Simulation summary

Task: estimate the LAK result for TaPt6Sn [P4/mmm] (-4.5% biaxial strain in the (001) plane, other dimensions held).
Answer: N(E) within ~0.2 eV of EF 0.495 states/eV per atom

Q: What does r2SCAN give for CaInF6 (calcium indium fluoride) [Fm-3m] (under biaxial strain of +1.5% in the (001) plane) (remark: doubtful: the average over energy may be far from the value at the Fermi level itself, and can even change the other way)?
A: The N(E) within ~0.2 eV of EF is 1.763 states/eV per atom.

Q: What does PBEsol give for ScWB2 [Amm2] (on the lattice of TiWB2)?
A: The N(E) within ~0.2 eV of EF is 0.309 states/eV per atom.

Q: What does HISS give for Sc4SbTe4 [C2/m] (+2% axial strain along [001] at fixed cross-section)?
A: The N(E) within ~0.2 eV of EF is 0.256 states/eV per atom, the ΔE vs. the undeformed cell is 2.661 meV per atom and the σ (uniaxial, tension positive) is 1.496 GPa.

Task: estimate the PBEsol result for Ti3N (titanium nitride) [P6322] (remark: doubtful: the average over energy may be far from the value at the Fermi level itself, and can even change the other way).
Answer: N(E) within ~0.2 eV of EF 0.588 states/eV per atom

Task: estimate the PBEsol result for Bi5As4Te [Immm] (under 3 GPa pressure).
Answer: N(E) within ~0.2 eV of EF 0.326 states/eV per atom

Task: estimate the PBEsol result for Ni5CuIn4 intermetallic [P4/mmm].
Answer: N(E) within ~0.2 eV of EF 0.487 states/eV per atom

Q: What does OFR2 give for TiMoPtSi3 (titanium molybdenum platinum silicide) [Amm2]?
A: The N(E) within ~0.2 eV of EF is 0.539 states/eV per atom.